VTaAg4P2O12 [Cm]
functional: GGA-PBEsol
remark: doubtful: the cell and its end members may not have kept one structure
mixing energy relative to Ag2VPO6 and Ag2TaPO6 in the C2/m structure: 6.723 meV atom⁻¹